First-principles data

We ran r²SCAN+rVV10 on a surface F atom (bonded to 2 Hf; 3.1 Å below the adsorbate-free surface's top heavy atom) beside intact adsorbed MgCp2 on surface-fluorinated (-111)-oriented monoclinic HfO2 (fluorine areal density 18.3 nm⁻²) (adsorbed at an areal density of 0.76/nm²) (remark: the surface is metastable, as it has a lower form; partly dissociated, with a bond stretched by over 18%; a bond of the surface opens) and found that its d_min(F–Hf) is 2.05 Å and its d_max(F–Hf) is 2.07 Å.